Crystal; Symmetry; Case; Theory; Remark; Result
TaZrScO₆(100) surface; No. 102; thickness t = 4.8 Å; SevenNet-l3i5 (machine-learned potential); -; γ_surf 1.00 J m-2
PtZrSi(101̄0) surface; No. 189; thickness t = 3.8 Å; HSE06 hybrid DFT; -; computed band-gap energy 0.00 eV
MgHf2In3; P4/mmm; -; LAK; doubtful: it includes the strain energy of another functional's geometry; formation energy per atom -0.10 eV atom⁻¹
Zn₂Ag₅Ca₂; No. 123; Ga atom occupying a Zn lattice site, 1 out of 8; DFT (PBEsol); -; electronic DOS in a window of about ±0.4 eV centered on the Fermi energy 0.384 states/eV per atom
ZrHf₂C₂N(112̄0) surface; No. 156; thickness t = 4.9 Å; DFT-LDA; doubtful: it includes the strain energy of another functional's geometry; γ_surf 4.01 J m-2
SnTeS₄; No. 31; nanosheet, 4-layer stack; r²SCAN+D3(BJ); doubtful; "vertical height h between the lowest and highest atoms 20.77 angstrom; average spacing between adjacent layers 5.909 angstrom"
ordered Hf₂Sn₀.₅Ge₀.₅(101) surface; No. 124; thickness t = 8.4 Å; DFT (PBEsol); -; electronic DOS in a window of about ±0.2 eV centered on the Fermi energy 0.755 states/eV per atom
Al₇Ga₇O₁₂F₂; No. 2; middle one of the dopant pairs; HSE06 hybrid DFT; doubtful: it includes the strain energy of another functional's geometry; pair interaction energy (negative = attractive) -0.261 eV